First-principles data

formula	space group	system	method	remark	result
a-Hf0.5Zr0.5O2-coated a-SiO2	-	Zr atom (bonded to 6 O at 2.05 to 2.38 Å; 2.1 Å from the defect's centre; 4.9 Å into the amorphous Hf0.5Zr0.5O2 from the other interface) at an O vacancy (charge -2; 5.6 Å into the amorphous Hf0.5Zr0.5O2 from the interface) in a stack	HSE06 ΔSCF	atoms' shifts narrowly missed their lab check; one small model of the interface; includes a wider rearrangement of the stack	Zr 3d CLS vs. the same atom with the defect absent -2.22 eV
a-ZrO2-coated a-Al2O3	-	Zr atom (bonded to 5 O at 2.00 to 2.13 Å; 2.4 Å from the defect's centre; 0.4 Å into the amorphous ZrO2 from the interface) at an O vacancy (charge 0; 2.0 Å into the amorphous Al2O3 from the interface) in a stack	r2SCAN ΔSCF on HSE06 geometries	atoms' shifts narrowly missed their lab check; one small model of the interface	Zr 3d CLS vs. the same atom with the defect absent -0.42 eV
Hf0.5Zr0.5O2/SiO2 on Si(001)	-	Zr atom (bonded to 6 O at 1.98 to 2.30 Å; 2.4 Å from the defect's centre; 3.2 Å into the amorphous Hf0.5Zr0.5O2 from the SiO2/Hf0.5Zr0.5O2 interface nearest the channel's lower face) at an O vacancy (charge +2; 0.9 Å into the amorphous Hf0.5Zr0.5O2 from the SiO2/Hf0.5Zr0.5O2 interface nearest the channel's lower face) in a stack	PBEsol ΔSCF on HSE06 geometries	atoms' shifts narrowly missed their lab check; one small model of the interface; includes a wider rearrangement of the stack; atoms move off their sites; a final state kept from drawing electrons into an empty level	ΔEB(Zr 3d) referenced to the average line position inside the a-Hf0.5Zr0.5O2 layer without the defect 0.18 eV; initial-state contribution to the Zr 3d core-level shift relative to the mean line position inside defect-free amorphous Hf0.5Zr0.5O2 0.24 eV; core-hole screening part of the zirconium 3d XPS peak shift from the mean position inside the defect-free amorphous Hf0.5Zr0.5O2 layer -0.06 eV
HfZrO4	Pc	C on O's site next to Ga on Hf's site, polar orthorhombic phase, Hf and Zr in alternate (001) planes, charge -3, on the O site with 2 Hf at 2.12 to 2.24 Å and 2 Zr at 2.15 to 2.26 Å, atom: Zr with 6 O at 2.11 to 2.30 Å and 1 C at 2.15 Å, 2.2 Å from the defect	PBEsol ΔSCF on r2SCAN geometries	such values missed their lab check, which had only other elements	Zr 3d core-electron binding energy shift (ΔCEBE) relative to the pristine lattice -1.59 eV